DFT results

When the band of the Si-N stretch of N bonded to two C and Si (mixed with the motion of the slab's own bonds; one mode per cell) at the reacting site after the step Si-H* + Hf(NEtMe)4 → Si-NEtMe* + HfH(NEtMe)3 on Si(100)-(2×1), with one H on each dimer atom (1.2 nm² cell) is calculated with PBEsol (remark: not checked against measurements; the product may have lower forms; rough, from few k-points), the total in-plane IR intensity per cell (both components added) is 12 km/mol. We ran rev-vdW-DF2 on an ordered monolayer of the phosphonic acid C11H23O3P (R-PO(OH)2 → RPO3H* + H*, R = undec-10-enyl, H* on a surface anion) on clean (1̄11) surface of monoclinic HfO₂ (4.58 molecules/nm², 2 per cell) (remark: a proton has passed between the heads, so the equation gives their average form) and found that its number of gauche defects in the tails is 0 per cell, its average number of bonds anchoring the adsorbate to the surface is 1.5 per molecule and its mean bond length between adsorbate O and surface Hf is 2.15 Å. We ran LAK on r²SCAN geometries on a Zn atom (bonded to 3 O; to 4 O without the defect; 2.37 Å from the defect) at an O vacancy holding two H (charge 0; as two H on metals; the missing O was bonded to 2 In and 2 Zn; nearest metals Zn at 1.9 Å, In at 2.2 Å, Zn at 2.5 Å, In at 2.5 Å and Zn at 3.0 Å) in amorphous phase of In-Ga-Zn-O with 3:1:1 cation stoichiometry (remark: such values missed their lab check; a learned potential made the glass) and found that its ⁶⁷Zn quadrupolar coupling constant C_Q is 52.1 MHz. We ran r²SCAN+rVV10 on the (010) surface of antipolar orthorhombic (Pbca) ZrO2 (long axis a, with water at a chemical potential of -1.5 eV from a free molecule's energy at 0 K, lowest termination found) (remark: not checked against measurements) and found that its water coverage is 3.9 H2O per nm². We ran HSE06 on B on the Te site in cubic ZnTe and found that its zero-phonon energy for electron capture at a centre of charge -1 is 1.29 eV, its Franck–Condon shift for electron capture at charge -1 is 0.32 eV, its mean energy of the phonons coupled to electron capture by a center of charge -1 is 32 meV, its Huang–Rhys factor (lower bound) for electron capture in the -1 charge state is 10.1, its classical NMP barrier (e⁻ capture, initial charge state -1) is 0.74 eV and its Eem (radiative e⁻ capture, initial charge -1) is 0.97 eV. We ran DD-PBE0 on HSE06 geometries on a C–N defect pair (C_{O}–N_{O}) in alpha-Al₂O₃ (charge +2, spin 1/2, about C1 symmetry, nucleus: Al with 4 O at 1.78 to 2.06 Å, 1 N at 1.97 Å and 1 C at 2.14 Å, 2.14 Å from the atom with the most spin) (remark: the isotropic part lacks core polarization) and found that its a_iso(²⁷Al) is -7.42 MHz and its axial hyperfine coupling constant b of ²⁷Al with A∥ = a + 2b is 4.43 MHz. When an O vacancy with added 2 F near the interface of amorphous Al2O3 on amorphous InGaZnO4 (0.7 Å into the amorphous InGaZnO4 from interface 2) is calculated with r2SCAN (remark: one site in one model; a metastable level in HSE06; the same calculation in HSE06 missed its lab check), the Et − Ev (+2/+1), a-InGaZnO₄ is 0.28 eV and the Et − Ev (+1/0), a-InGaZnO₄ is 0.55 eV. We ran scalar-relativistic r²SCAN on an isolated pair of neutral N and Cu atoms (lowest electronic state found, classical scattering by the repulsive part of the potential, by centre-of-mass energy) (remark: not checked against measurements) and found that its diffusion cross-section Q⁽¹⁾ at E = 100 eV is 2.01 Å², its diffusion cross-section Q⁽¹⁾ at E = 300 eV is 1.14 Å², its diffusion cross-section Q⁽¹⁾ at E = 1000 eV is 0.567 Å² and its diffusion cross-section Q⁽¹⁾ at E = 3000 eV is 0.243 Å². We ran optB86b-vdW on r²SCAN geometries on Co migration by the vacancy mechanism in Ru (P63/mmc) (on Ru's site, paired with a vacancy of Ru) and found that its Co magnetic moment in the lowest-energy configuration is 0.1 μB. When a Zn atom (neighbours O at 1.94, 1.94, 2.00 and 2.00 Å; nearest metal Ga at 3.02 Å) in amorphous phase of In-Ga-Zn-O with 2:1:1 cation stoichiometry (pristine, quenched model 1) is calculated with r²SCAN ΔSCF (remark: not checked against measurements; a learned potential made the glass), the ΔEB(Zn 2p) with respect to the pristine-film Zn average is -0.49 eV. We ran rev-vdW-DF2 on CH₃C(CH₂)CH₂ adsorbed on Si-terminated t-WSi₂(112) and found that its net atoms-in-molecules (AIM) charge of the adsorbate is -1.62 e, its ΔΦ upon adsorption (1 adsorbate per 1.24 nm²) is -0.41 eV and its highest harmonic wavenumber of the adsorbate is 3001 1/cm. We ran HSE06 on r²SCAN geometries on a Ga atom (neighbours O at 1.89, 1.91, 1.92, 1.97 and 2.07 Å; nearest metal Ga at 2.86 Å; 4.48 Å from the defect) at an O vacancy (charge +1; the missing O was bonded to 3 Ga; nearest metals Ga at 1.8 Å, Ga at 2.1 Å, Ga at 3.0 Å, Ga at 3.2 Å and Ga at 3.3 Å) in amorphous Ga2O3 (remark: not checked against measurements; a learned potential made the glass; this method's Ga and In couplings were 30 to 70% too small in two measured radicals; the isotropic part lacks core polarization; this form is never the stable one in HSE06) and found that its ⁶⁹Ga isotropic hyperfine coupling constant is 20.8 MHz, its ⁶⁹Ga principal hyperfine coupling (smallest in magnitude) is 19.9 MHz, its intermediate-magnitude principal component of the gallium-69 hyperfine interaction is 20.0 MHz and its largest-magnitude principal value of the ⁶⁹Ga hyperfine tensor is 22.4 MHz. When the protolytic equilibrium [NbO(OH)₃(H₂O)₂] ⇌ [NbO(OH)₄(H₂O)]⁻ + H⁺ in aqueous medium is calculated with PBE0-D3(BJ)/SMD//B3LYP-D4 with no outer waters and a literature proton hydration energy (remark: the same calculation in ωB97M-V/SMD missed its lab check; the method's mean absolute error on like measurements is 4.1 log units), the pKa value at 25 °C is 8.7. We ran HSE06 on C on Se's site in free-standing monolayer 1T-HfSe2 (remark: a charge is only barely stable; such values missed their lab check) and found that its charge-state transition level (+2/+1) referenced to the VBM is 0.03 eV, its charge-state transition level (+2/+1) under the CBM is 1.33 eV and its Fermi-level position of the +2/+1 charge-state transition, with the vacuum level as zero is -6.10 eV. When SiCl₂N(CH₃)₂* → SiClN(CH₃)₂* + Cl* on the Si-terminated C54-TiSi₂(111) surface is calculated with rev-vdW-DF2, the length of the breaking Si-Cl bond in the transition state is 2.70 Å, the ν‡ (magnitude of the imaginary frequency, fixed slab) is 89 1/cm, the total net Bader charge of the adsorbed species in the TS geometry is -0.85 e and the E_ZPE(TS) − E_ZPE(IS) is -0.02 eV. When F substituting for one Ir atom 2.2 Å beneath the stepped Ir(211) surface is calculated with RPBE on rescaled rev-vdW-DF2 geometries (remark: the same calculation in rev-vdW-DF2 missed its lab check on pure metals), the substitution energy ΔE_sub (F source: HF gas minus 0.5 H₂, Ir sink: solid Ir) is 4.03 eV and the E_seg (vs. equivalent site 4.6 Å deep, negative when this site is preferred) is -0.63 eV. We ran RPBE on rescaled r²SCAN geometries on interstitial F in TaC (Fm-3m) (F takes a site of C and pushes that atom out, under 1 bar of F2, if no compound forms) (remark: not checked against measurements) and found that its log10 of the equilibrium concentration of dissolved F in atoms per host atom at 100 °C is -44.9, its log10 of the equilibrium concentration of dissolved F in atoms per host atom at 400 °C is -26.3 and its log10 of the equilibrium concentration of dissolved F in atoms per host atom at 800 °C is -17.6. When SiH3(NMe2) adsorbed on Mo(110), with half a layer of O in threefold hollows (2×1) (0.89 intact molecules per nm²) is calculated with rev-vdW-DF2 (remark: at best metastable, as a reacted form is lower in r2SCAN+rVV10), the shortest bond from adsorbate H to surface Mo is 1.89 Å. When gaseous PCl2(hmds) (hmds: bis(trimethylsilyl)amido) is calculated with PBE0-D3(BJ), the central-atom-to-ligand P-Cl distance is 2.095 Å, the central-atom-to-ligand P-N distance is 1.660 Å, the intrinsic atomic orbital partial charge on the central phosphorus is 0.81 e and the Bader charge of the central P atom is 1.79 e. We ran ωB97X-D3(BJ) on gaseous RuCpH(CO)⁺ (doublet, cation of: carbonyl(cyclopentadienyl)hydridoruthenium) and found that its zero-point energy is 2.779 eV. When SiMe3(OMe) adsorbed on TiN(111), with a full layer of O in the places of the next N (1.08 intact molecules per nm²) is calculated with rev-vdW-DF2 (remark: an idealized termination; a bond of the surface opens), the shortest bond from adsorbate O to surface Ti is 2.03 Å. When MoF₆ on clean Co(0001) (1.19 intact molecules per nm²) is calculated with r²SCAN+rVV10 (remark: at best metastable, as a reacted form is lower in r2SCAN+rVV10), the distortion energy of the surface on adsorption is 0.11 eV, the deformation energy of the adsorbate is 1.12 eV, the interaction energy (E_int) of the distorted fragments, adsorbate and surface is -3.06 eV and the non-local van der Waals contribution to the adsorption energy is -0.37 eV. When Y-doped polar orthorhombic ZrO₂ (Pca2₁) with Y on 6.25% of cation sites and charge-compensating vacancies on 1.56% of O sites ((111) film, +1% biaxial strain, Zr₃₀Y₂O₆₃ SQS cell, homogeneous polarization switching via the tetragonal phase) is calculated with HSE06 on r²SCAN+rVV10 geometries, the theoretical band gap (at the transition state) is 5.2 eV. When LuNi₂Ge₂ (lutetium nickel germanide) (I4/mmm, tetragonal) (orientation-averaged, single crystal, diffuse surface scattering (p = 0)) is calculated with r²SCAN + a Boltzmann size-effect model (remark: not checked against measurements; its bulk resistivity comes from a calculation that missed its lab check), the electrical resistivity at T = 295 K for a square cross-section interconnect line with 5 nm width is 48.9 uOhm cm, the electrical resistivity at T = 295 K for a square cross-section interconnect line with 10 nm width is 37.1 uOhm cm, the electrical resistivity at T = 295 K for a square cross-section interconnect line with 20 nm width is 31.1 uOhm cm and the electrical resistivity at T = 295 K for a square cross-section interconnect line with 50 nm width is 27.6 uOhm cm. We ran r²SCAN+rVV10 on C₂H₆ on bare low-quartz SiO₂(0001) with siloxane bridges (0.70 intact molecules per nm²) and found that its distortion energy of the surface on adsorption is 0.00 eV, its deformation energy of the adsorbate is 0.00 eV, its interaction energy (E_int) of the distorted fragments, adsorbate and surface is -0.18 eV and its non-local van der Waals contribution to the adsorption energy is -0.13 eV. When CH₃N* dissociation to CH₂N* + H* over the Ru/Si-terminated CsCl-type RuSi(110) slab is calculated with rev-vdW-DF2 (remark: not checked against measurements), the reaction energy relative to isolated adsorbed species, without coadsorbate interactions is 0.23 eV. We ran optB88-vdW//r²SCAN+rVV10 on tetrakis(dimethylamido)hafnium adsorbed on a full inhibitor layer of butanethiol (bound by BuSH → C4H9* + S* + ½ H2; 2.7 per nm²), less one molecule per cell, on bare W(110) (1.48 nm² cell) (remark: not checked against measurements; the inhibitors move aside, over an unknown barrier) and found that its ΔE_ads for the molecularly adsorbed state (negative = stable) is -1.34 eV. We ran transition-state theory on ωB97M(2)//PBE0-D3(BJ) on the gas-phase reaction MoHCl3(NCMe)2 → MoCl2(NCMe)2 + HCl (NCMe: acetonitrile) (remark: not checked against measurements; the products need a change of spin) and found that its log10 of the high-pressure-limit unimolecular rate constant k∞ in s⁻¹ at 200 °C is -2.3, its log10 of the high-pressure-limit unimolecular rate constant k∞ in s⁻¹ at 300 °C is 0.5 and its log10 of the high-pressure-limit unimolecular rate constant k∞ in s⁻¹ at 400 °C is 2.5. When Al on Ru's site paired with one Ru vacancy in Ru2Al3 (I4/mmm) is calculated with PBEsol (remark: the same calculation in r2SCAN missed its lab check on diffusion in compounds; uses lower magnetic states in which it wasn't relaxed), the migration barrier in the basal plane is 2.40 eV, the basal-plane diffusion activation energy Q, E_f + Em, stoichiometric composition at 300 °C is 5.96 eV, the activation energy for basal migration, measured from the lowest-lying metastable configuration on the path is 1.31 eV, the Em along c is 3.04 eV and the activation energy for diffusion along c (formation + migration), stoichiometric crystal at 300 °C is 6.61 eV. When a Si vacancy (charge +2; 3.9 Å into the 4H-SiC from the interface at the C face (000-1) of 4H-SiC; nearest its centre are C at 0.5 Å, C at 1.6 Å and C at 1.6 Å) in a stack of SiO2 on the polar faces of 4H-SiC (model 4) is calculated with PBEsol on HSE06 geometries (remark: atoms' shifts narrowly missed their lab check; one small model of the interface; atoms move off their sites), the defect-induced initial-state C 1s CLS of a single atom at 0.5 Å from the centre of the defect is 4.29 eV, the defect-induced initial-state C 1s binding-energy shift averaged over 2 atoms 1.6 Å from the defect center is 1.86 eV, the defect-induced initial-state C 1s CLS of a single atom at 1.7 Å from the centre of the defect is 1.81 eV, the mean initial-state Si 2p core-electron binding energy shift (ΔCEBE) induced by the defect on 4 atoms lying 3.0 Å from its centre, the lower in value of 2 classes at that radius is 0.86 eV, the initial-state contribution to the defect-induced Si 2p binding-energy shift ΔEB, averaged over 2 atoms 3.0 Å from the defect center (algebraically higher of 2 distinct shifts at that distance) is 0.92 eV and the initial-state Si 2p BE shift due to the defect for the atom with the lower of 2 distinct values 3.1 Å from its center is 0.95 eV. We ran r²SCAN+rVV10//rev-vdW-DF2 on an adlayer of Me-amd on Co/Si-terminated CoSi2(110) (1.21 nm² cell, Me-amd: N,N'-dimethylacetamidinate) (remark: not checked against measurements; the surface itself rearranges; a forced packing, past saturation) and found that its mean formation energy per adsorbate at 4.1 per nm², referenced to CH₄(g), NH₃(g) and H₂(g) is 4.17 eV. When an O atom (bonded to 2 In and 1 Zn; 3.04 Å from the defect) at interstitial H (charge -1; as H on metal; nearest metals Zn at 1.7 Å, In at 1.9 Å, Zn at 3.0 Å, Ga at 3.3 Å and Ga at 3.5 Å) in amorphous InGaZnO4 of low density (5.53 g/cm³) is calculated with LAK on r²SCAN geometries (remark: such values missed their lab check; a learned potential made the glass; usually not the lowest form at this charge), the C_Q(¹⁷O) is 3.46 MHz.